Crystal & Space group & Case & Functional & Remark & Axial hyperfine parameter b of ⁹¹Zr (defined by A∥ = a + 2b) [MHz] \\
\hline
baddeleyite (ZrO2) & - & vacancy–Sr complex (v_O–Sr_Zr), charge +1, spin 1/2, on the O site with 3 Zr at a mean 2.09 Å, about C1 symmetry, nucleus: Zr with 7 O at 2.02 to 2.38 Å, 2.34 Å from the atom with the most spin & DFT-HSE06 & this charge is never the stable one; the isotropic part lacks core polarization & -0.93 \\
HfZrO4 & Pc, no. 7 & N–N complex (N_O–N_O), polar orthorhombic phase, Hf and Zr in alternate (001) planes, charge +3, spin 1/2, on the O site with 2 Hf and 1 Zr at a mean 2.11 Å and the O site with 2 Hf and 2 Zr at a mean 2.19 Å, about C1 symmetry, nucleus: Zr with 5 O at 1.97 to 2.20 Å and 2 N at 2.26 to 2.42 Å, 2.42 Å from the atom with the most spin & DFT-HSE06 & the isotropic part lacks core polarization & -7.75 \\